First-principles data

compound & case & theory & remark & transition level below conduction band (0/-1) [eV] & transition level below conduction band (-1/-2) [eV] & transition level above valence band (0/-1) [eV] & transition level above valence band (-1/-2) [eV] \\
\hline
O_i in amorphous InGaZnO4 generated with a cooling rate of 270 K/ps & at a site where it rests at charge 0 as a peroxide ion, with O bonded to Ga at 1.90 Å, Ga at 2.04 Å, and O bonded to In at 2.31 Å, Zn at 2.31 Å, In at 2.63 Å & HISS & a learned potential made the glass; not checked against measurements, and a related check on crystals missed; a single hole may be bound too weakly; one site in one model & 0.57 & 2.13 & 2.80 & 1.23 \\